Computed values

Within DFT (r2SCAN), an O atom (bonded to 1 In and 2 Ga at 1.86 to 2.10 Å) in non-crystalline InGaZnO4 formed by cooling at 3 kelvin per picosecond (defect-free, quenched sample 7) (remark: such values missed their lab check; a learned potential made the glass) is found to have a quadrupole coupling C_Q of ¹⁷O of 4.78 MHz and a field-gradient asymmetry η of 0.33.

An O atom (bonded to 3 In; 2.47 Å from the defect) at interstitial H (charge +1; as a hydroxyl; nearest metals In at 2.5 Å, In at 2.6 Å, In at 2.6 Å, In at 2.9 Å and In at 3.1 Å) in amorphous In-Ga-Zn-O (In:Ga:Zn = 10:1:1) was studied in HSE06 on r2SCAN geometries (remark: such values missed their lab check; a learned potential made the glass), where its quadrupole coupling C_Q of ¹⁷O equals 5.42 MHz.

An O atom (bonded to 2 Ga and 1 Zn; 1.88 Å from the defect) at interstitial H (charge -1; as a hydroxyl; nearest metals Zn at 2.7 Å, Ga at 2.7 Å, Zn at 2.7 Å, In at 2.8 Å and In at 3.0 Å) in amorphous In-Ga-Zn-O (In:Ga:Zn = 4:2:3) was studied in LAK on r2SCAN geometries (remark: such values missed their lab check; a learned potential made the glass; metals trap two of the electrons, and in HSE06 such forms are almost never as stable as charge +1; includes a lasting rearrangement of the glass), where its quadrupole coupling C_Q of ¹⁷O equals 3.99 MHz.

Within HSE06 on r2SCAN geometries, an O atom (bonded to 1 In and 2 Ga; 3.21 Å from the defect) at interstitial H (charge +1; as a hydroxyl; nearest metals Ga at 2.5 Å, Zn at 2.6 Å, In at 2.7 Å, Zn at 2.8 Å and In at 3.0 Å) in amorphous In-Ga-Zn oxide (In:Ga:Zn = 2:1:1) (remark: such values missed their lab check; a learned potential made the glass; includes a lasting rearrangement of the glass) is found to have a quadrupole coupling C_Q of ¹⁷O of 6.15 MHz.